Zr$_{2}$Al$_{2}$O$_{7}$ glass, reaction Al-O + H2 → Al-H + H-O of one molecule with one Al-O bond, for cleavage of one 1.81 Å bond chosen for its low final-state energy, with attack on Al bound to 5 O and the leaving O bridging 2 Al and 1 Zr at 104° and 136° to the cleaved bond by r²SCAN+rVV10 (remark: this method missed its lab check on reaction energies; a learned potential made the glass; other bonds change too; the search is unsure in glasses with a metal; the attacked bond doesn't fully break) → product-state energy with the free molecule plus empty glass as the zero of energy (negative = more stable) 0.89 eV
amorphous SiO2 with 1.4 free OH per nm², etch step (*O)SiF3 + HF(g) + H2O(g) → *OH + H2O(g) + SiF4(g) (HF breaking the last Si-O back bond, with H2O as the proton's relay; once the site has reacted with 2 HF), at the Si that starts bonded to F at 1.56, F at 1.57, F at 1.58 and O at 1.59 Å, whose 1.59 Å bond breaks, 1.45 nm² cell by HSE06-D3(BJ)//r²SCAN+rVV10 (remark: r2SCAN+rVV10 missed its lab check on barriers; one patch of a glass that a learned potential made; one site of one small amorphous model; the surface is metastable, as it has a lower form) → E(TS) − E(adsorbed reactants) 0.51 eV, energy of the transition state with respect to the infinitely separated reactants -0.71 eV, energy barrier for the back reaction from the adsorbed product complex 0.36 eV, overall E$_{a}$ (max. rise from any state to a later one, incl. desorption) 1.28 eV